PBEsol + Landauer transport gives the Ru2Al3(110)/O/Ru2Al3(110) sandwich (Os2Al3-type Ru2Al3, 3.2 O atoms per nm²) (stacking from bottom to top, close-packed rows parallel) (remark: the same calculation in r2SCAN missed its lab check on sharp joins of pure metals; an idealized interface) a specific resistance of 1.03 fΩ m², a mean electron reflection probability of 34.9 % and a Landauer conductance per area of 0.3387 ×10¹⁵ S/m². r2SCAN predicts that a near-interface O vacancy with both H and F added, for a-HfO2 on a-InGaZn4O7 (0.2 Å from interface 1 on the amorphous HfO2 side) (remark: one site in one model; the defect moves or rebonds away from this site; a lower structure may be missing; includes a wider rearrangement of the stack; not checked against measurements) has a passivation reaction energy (negative if exothermic) exchanging atoms with H2 molecules and F2 molecules (Fermi level at mid-gap of amorphous InGaZn4O7) of -4.14 eV and a passivation reaction energy (negative if exothermic) from HF (Fermi level at mid-gap of amorphous InGaZn4O7) of -1.32 eV. LAK on r2SCAN geometries predicts that an O atom (bonded to 2 Ga and 2 Zn; 3.24 Å from the defect) at interstitial H (charge -1; as a hydroxyl; nearest metals Zn at 2.5 Å, Zn at 2.5 Å, Zn at 2.6 Å, Zn at 2.8 Å and Zn at 3.0 Å) in amorphous In-Ga-Zn oxide (In:Ga:Zn = 1:3:6) (remark: such values missed their lab check; a learned potential made the glass; it may ionize in a larger cell; metals trap two of the electrons, and in HSE06 such forms are almost never as stable as charge +1) has a quadrupole coupling C_Q of ¹⁷O of 4.02 MHz. HSE06-D3(BJ)//r2SCAN+rVV10 gives the reaction GaCl3(g) → GaCl2* + Cl* (dissociative adsorption) at two neighbouring rebonded atoms at a step's foot (bare Si and bare Si) on otherwise H-covered Si(001)-(2×1) with SB steps (rebonded) (4.73 nm² surface cell) (remark: not checked against measurements) a reaction energy (from the separated reactants to the product) of -3.25 eV. RPBE//rev-vdW-DF2 gives CCCHCHCCC adsorbed on Mo(110) (remark: the same calculation in rev-vdW-DF2 missed its lab check) a formation energy (against CH4(g) and H2(g)) of 8.34 eV. scalar-relativistic r2SCAN predicts that a two-atom system of uncharged Cu and Pb in free space (lowest-energy electronic solution found) has a highest occupied orbital energy (0.35 Å apart) of -2.15 eV, a highest occupied orbital energy (0.4 Å apart) of -3.25 eV, a highest occupied orbital energy (0.45 Å apart) of -3.89 eV, a highest occupied orbital energy (0.5 Å apart) of -3.77 eV, a highest occupied orbital energy (0.6 Å apart) of -4.15 eV and a highest occupied orbital energy (0.7 Å apart) of -4.92 eV. DD-r2SCAN predicts that F on O's site in HfO2 (Pca21) (on the O site with 3 Hf neighbours at a mean 2.10 Å, net spin 0 μB at charge +1 and 1 μB at charge 0) (remark: one charge is never the lowest (negative U)) has a mass-weighted displacement ΔQ between the charge states (+1/0) of 2.98 amu^½ Å and a largest displacement of an atom between the charge states (+1/0) of 0.23 Å. PBE0-D3(BJ)//ωB97X-D3(BJ) predicts that the gas-phase ion-pair formation e⁻ + Et2S2 → CH3CH2S⁺ (rearranged) + CH3CH2S⁻ + e⁻ (parent molecule: diethyl disulfide) (remark: not checked against measurements) has a thermochemical threshold energy at 0 K of 8.19 eV. r2SCAN gives a Zn atom (bonded to 4 O; 2.70 Å from the defect) at interstitial H (charge -1; as H on metal; nearest metals Zn at 1.7 Å, In at 1.8 Å, Zn at 2.7 Å, Zn at 2.8 Å and Zn at 2.8 Å) in amorphous In-Zn mixed oxide with a molar In-to-Zn ratio of 1:1 (remark: such values missed their lab check; a learned potential made the glass; usually not the lowest form at this charge) a quadrupole coupling C_Q of ⁶⁷Zn of 23.8 MHz and a field-gradient asymmetry η of 0.74. r2SCAN ΔSCF on r2SCAN+rVV10 geometries gives a surface Rh atom (bonded to 9 Rh, and to C of the adsorbate; 0.1 Å above the adsorbate-free surface's top heavy atom) beside the adsorbed product of the step ZnEt2 → ZnEt* + Et* on bare Rh(111) slab (areal coverage of 1.01 per square nanometer) (remark: its lab check passed, but had no case like this; the product may have lower forms) a core-level Rh 3d5/2 binding energy (from the Fermi level, calibrated to one measured line) of 307.10 eV, a core-level Rh 3d5/2 binding-energy shift (relative to the substrate's own line) of -0.12 eV, an initial-state part of the Rh 3d5/2 shift (relative to the substrate's own line) of -0.37 eV and a final-state (screening) part of the Rh 3d5/2 shift (relative to the substrate's own line) of 0.25 eV. scalar-relativistic r2SCAN predicts that an isolated pair of neutral Sc and Sn atoms (lowest electronic state found, spin-unrestricted) (remark: spin-contaminated, so the true ground state's may differ) has a net number of unpaired spins (0.25 Å apart) of 1 and a net number of unpaired spins (2.4 Å apart) of 1. DD-r2SCAN gives Si on La's site next to interstitial H in hexagonal La2O3 (P-3m1) (in its lowest form at each charge) (remark: not checked against measurements) a transition level above valence band (+2/0) of 3.97 eV, a pressure coefficient of the transition level's height above the valence band (+2/0) of -9 meV/GPa and a pressure coefficient of the transition level's depth below the conduction band (+2/0) of 12 meV/GPa. B2GP-PLYP-D3(BJ)//ωB97X-D3(BJ) gives the gas-phase dissociative ionization e⁻ + SiF2(OEt) → SiF(OEt)⁺ + F + 2 e⁻ (remark: not checked against measurements) a thermochemical threshold energy at 0 K of 13.74 eV. binary-encounter-Bethe (BEB) theory on Hartree-Fock orbitals with an ωB97M-V threshold gives gaseous HfCl2Br2 (name: dibromodichlorohafnium) (remark: not checked against measurements; Hartree-Fock's electronic state may differ from DFT's) a total electron-impact ionization cross section at 100 eV of 15.9 Å², a total electron-impact ionization cross section at 200 eV of 12.2 Å², a total electron-impact ionization cross section at 500 eV of 7.00 Å² and a total electron-impact ionization cross section at 1000 eV of 4.20 Å². r2SCAN+rVV10 gives a single Ru adatom on bare RuAl(110) (remark: this method missed its lab check on barriers; functionals disagree on its spin; the slab's magnetism may be an artefact) a hopping diffusion barrier in the easiest direction of 0.749 eV. PBE0-D3(BJ)//ωB97X-D3(BJ) predicts that the gas-phase dissociative ionization e⁻ + Me2C=CH2 → CH3C(CH2)2 + H⁺ + 2 e⁻ (parent molecule: isobutene) has a thermochemical threshold energy at 0 K of 17.24 eV. LAK on r2SCAN geometries predicts that an O atom (bonded to 2 In, 1 Ga and 1 Zn; to 2 In and 1 Ga without the defect; 3.43 Å from the defect) at an O vacancy holding two H (charge +2; as one H on metal and a hydroxyl; the missing O was bonded to 2 Ga and 1 Zn; nearest metals Ga at 1.7 Å, Ga at 1.9 Å, In at 4.0 Å, Ga at 4.0 Å and Zn at 4.2 Å) in amorphous InGaZnO4 of low density (5.24 g/cm³) (remark: such values missed their lab check; a learned potential made the glass) has a quadrupole coupling C_Q of ¹⁷O of -2.43 MHz. r2SCAN gives non-polar orthorhombic (Pbcn) HfO2 with Ce on 12.5% of the cation sites, with the dopants filling adjacent cation planes in turn, normal to the polar phase's a axis (stress-free, Hf28Ce4O64 cell) a shortest edge of the pseudocubic cell of 4.973 Å, a middle edge of the pseudocubic cell of 5.261 Å and a longest edge of the pseudocubic cell of 5.751 Å. r2SCAN with HSE06 band edges gives interstitial Cr in 3C-SiC (F-43m) (remark: a lower state may be missing; less sure for a partly filled d or f shell; an unsure finite-size correction) a transition level above valence band (+3/+2) of 0.40 eV and a transition level below conduction band (+3/+2) of 1.82 eV. r2SCAN ΔSCF on r2SCAN+rVV10 geometries predicts that an N atom (bonded to O and N, and to Si and Ti of the surface) of intact adsorbed N2O on bare C54-TiSi2(001) (coverage 0.64 per nm²) (remark: not checked against measurements; the thin slab distorts; the surface is metastable, as it has a lower form; at best metastable, as a reacted form is lower) has a core-level N 1s binding-energy shift (relative to N bonded to N and O in gaseous N2O, after adding the adsorbate-free surface's work function) of -8.88 eV, an initial-state part of the N 1s shift (relative to N bonded to N and O in gaseous N2O, after adding the adsorbate-free surface's work function) of -3.61 eV and a final-state (screening) part of the N 1s shift (relative to N bonded to N and O in gaseous N2O, after adding the adsorbate-free surface's work function) of -5.27 eV. rev-vdW-DF2 predicts that the band of the C-H stretch of CH2 bonded to C and N (the highest in wavenumber of 3 such; 2 modes per cell) at the reacting site after the step Hf(NEtMe)4 → Hf(NEtMe)3* + NEtMe* on bare β-Si3N4(0001) (1.5 nm² cell) (remark: such values missed their lab check in r2SCAN+rVV10; the product may have lower forms) has a harmonic wavenumber (intensity-weighted mean) of 3010 cm-1. a collision-limit estimate on r2SCAN-D4//PBE0-D3(BJ) gives the gas-phase reaction Al2Cl6 → 2 AlCl3 (remark: not checked against measurements) a log10 of an upper bound on the high-pressure rate constant in s⁻¹ (200 °C) of 4.1, a log10 of an upper bound on the high-pressure rate constant in s⁻¹ (300 °C) of 6.6 and a log10 of an upper bound on the high-pressure rate constant in s⁻¹ (400 °C) of 8.4. LAK on r2SCAN geometries predicts that a Ga atom (neighbours O at 1.81, 1.84, 1.85 and 1.91 Å; H at 2.04 Å; nearest metal Zn at 3.04 Å; 2.04 Å from the defect) at interstitial H (charge 0; as H on metal; nearest metals Ga at 2.0 Å, Ga at 2.1 Å, Ga at 2.3 Å, Ga at 2.5 Å and Ga at 3.0 Å) in amorphous Ga-Zn mixed oxide with a molar Ga-to-Zn ratio of 5:1 (remark: a learned potential made the glass; the isotropic part lacks core polarization; this form is never the stable one in HSE06) has an isotropic ⁶⁹Ga hyperfine coupling of -130 MHz, a principal ⁶⁹Ga hyperfine value (smallest in size) of -120 MHz, a principal ⁶⁹Ga hyperfine value (middle in size) of -133 MHz and a principal ⁶⁹Ga hyperfine value (largest in size) of -136 MHz. ωB97M-V/SMD//B3LYP-D4 gives the H3PO4-aided reaction of Si(NHSiH3)(OH)2-NHSiH3 (SiN cluster model) with liquid water to break the Si-N bond (explicit solvation by 3 further H2O, 1 mol dm⁻³ etchant, by an associative mechanism) (remark: this method missed its lab check; ωB97M-V's Si-N barriers are far below those from measured etch rates) a Gibbs energy barrier at 25 °C (largest rise from the reactants or any minimum reached first, even off the path) of 52.9 kJ/mol, a log10 of the Eyring rate per bond in s⁻¹ (25 °C, 1 mol/L of etchant) of 3.5 and a log10 of the second-order Eyring rate constant per bond in L mol⁻¹ s⁻¹ (25 °C, dilute limit) of 3.9.